DFT results

* lanthanum-doped Hf$_{0.5}$Zr$_{0.5}$O$_2$ in the polar Pca2_1 phase, La on 6.25% of cation sites with compensating V_O on 1.56% of O sites, biaxially strained (+3%) (111) film, single Hf$_{15}$Zr$_{15}$La$_2$O$_{63}$ SQS, coherent polarization reversal, O-crossing path through Pbcm (cation planes traversed): DFT (PBEsol) (remark: not checked against measurements) energy barrier to polarisation reversal, ΔE$_b$ 153.7 meV per formula unit, reaction energy of polarization switching, E$_{final}$ − E$_{initial}$, without dopant rearrangement -3.7 meV per formula unit, c-axis spontaneous polarization, half the polarization change on switching 74.0 μC/cm2
* Zn and Zr co-doped wurtzite AlN (4.17% and 4.17% of cation sites, respectively), zero stress, one Al$_{44}$Zn$_2$Zr$_2$N$_{48}$ SQS supercell, best unconstrained minimum-energy path found for switching 48 f.u.: r2SCAN meta-GGA (remark: not checked against measurements) energy barrier to polarisation reversal, ΔE$_b$ 80.6 meV per formula unit
* polar orthorhombic (Pca21) Hf0.5Zr0.5O2 with Mg on 6.25% of the cation sites and compensating vacancies on 3.12% of the O sites, stress-free, one quasi-random Hf15Zr15Mg2O62 cell, uniform polarization reversal with the polar and spacer layers swapping roles: r2SCAN+rVV10 (remark: not checked against measurements) energy barrier to polarisation reversal, ΔE$_b$ 51.9 meV per formula unit, reaction energy of polarization switching, E$_{final}$ − E$_{initial}$, without dopant rearrangement 38.3 meV per formula unit, c-axis spontaneous polarization, half the polarization change on switching 45.1 μC/cm2
* w-Al$_{0.75}$Sc$_{0.25}$N:Ga with Ga at 8.33% of cation sites, (0001)-oriented film at -3% biaxial strain, single Al$_{32}$Sc$_{12}$Ga$_4$N$_{48}$ special quasirandom structure, lowest unconstrained polarization-switching path found for 48 formula units: r2SCAN+rVV10 (remark: not checked against measurements) energy barrier to polarisation reversal, ΔE$_b$ 86.9 meV per formula unit
* aluminum-doped HfO$_2$ in the polar Pca2_1 phase, Al on 6.25% of cation sites with compensating V_O on 1.56% of O sites, biaxially strained (+1%) (001) film, single Hf$_{30}$Al$_2$O$_{63}$ SQS, coherent polarization reversal, O-crossing path through Pbcm (cation planes traversed): DFT (PBEsol) (remark: not checked against measurements) energy barrier to polarisation reversal, ΔE$_b$ 166.1 meV per formula unit, reaction energy of polarization switching, E$_{final}$ − E$_{initial}$, without dopant rearrangement 12.0 meV per formula unit, c-axis spontaneous polarization, half the polarization change on switching 73.0 μC/cm2
* gadolinium-doped Hf$_{0.5}$Zr$_{0.5}$O$_2$ in the polar Pca2_1 phase, Gd on 6.25% of cation sites with compensating V_O on 1.56% of O sites, (111)-oriented film at +1% biaxial strain, single Hf$_{15}$Zr$_{15}$Gd$_2$O$_{63}$ special quasirandom structure, lowest unconstrained polarization-switching path found for 32 formula units: DFT (PBEsol) (remark: not checked against measurements) energy barrier to polarisation reversal, ΔE$_b$ 29.4 meV per formula unit
* polar orthorhombic (Pca21) HfO2, (001) film at +1% biaxial strain, uniform polarization reversal through the tetragonal structure: HSE06 on r2SCAN+rVV10 geometries (remark: not checked against measurements) energy barrier to polarisation reversal, ΔE$_b$ 83.3 meV per formula unit
* noncentrosymmetric orthorhombic Pca2₁ polymorph of ZrO$_2$, (111) thin film, -1% biaxial misfit strain, collective polarization reversal with the roles of the polar and spacer layers interchanged: HSE06 on r2SCAN+rVV10 geometries (remark: not checked against measurements) energy barrier to polarisation reversal, ΔE$_b$ 38.3 meV per formula unit
* Ti-doped polar orthorhombic Hf$_{0.5}$Zr$_{0.5}$O$_2$ (Pca2₁) with Ti on 9.38% of cation sites, no applied stress, one quasirandom Zr$_{15}$Hf$_{14}$Ti$_3$O$_{64}$ supercell, single-domain homogeneous reversal by way of the T phase (P4_2/nmc): r2SCAN meta-GGA (remark: not checked against measurements) energy barrier to polarisation reversal, ΔE$_b$ 51.5 meV per formula unit, reaction energy of polarization switching, E$_{final}$ − E$_{initial}$, without dopant rearrangement 6.5 meV per formula unit, c-axis spontaneous polarization, half the polarization change on switching 47.8 μC/cm2
* Zn and Si co-doped wurtzite AlN (4.17% and 4.17% of cation sites, respectively), zero stress, one Al$_{44}$Zn$_2$Si$_2$N$_{48}$ SQS supercell, best unconstrained minimum-energy path found for switching 48 f.u.: r2SCAN meta-GGA (remark: not checked against measurements) energy barrier to polarisation reversal, ΔE$_b$ 88.6 meV per formula unit
* w-ZnO:Mg with Mg at 50% of cation sites, (0001) film, 0% biaxial strain, Zn$_{24}$Mg$_{24}$O$_{48}$ SQS cell, homogeneous polarization switching via the h-BN-like structure: r2SCAN+rVV10 (remark: not checked against measurements) energy barrier to polarisation reversal, ΔE$_b$ 170.8 meV per formula unit, reaction energy of polarization switching, E$_{final}$ − E$_{initial}$, without dopant rearrangement 0.0 meV per formula unit
* yttrium-doped Hf$_{0.5}$Zr$_{0.5}$O$_2$ in the polar Pca2_1 phase, Y on 6.25% of cation sites with compensating V_O on 1.56% of O sites, biaxially strained (-3%) (001) film, single Hf$_{15}$Zr$_{15}$Y$_2$O$_{63}$ SQS, coherent polarization reversal, O-crossing path through Pbcm (cation planes traversed): r2SCAN meta-GGA (remark: not checked against measurements) energy barrier to polarisation reversal, ΔE$_b$ 123.1 meV per formula unit, reaction energy of polarization switching, E$_{final}$ − E$_{initial}$, without dopant rearrangement 2.4 meV per formula unit, c-axis spontaneous polarization, half the polarization change on switching 66.0 μC/cm2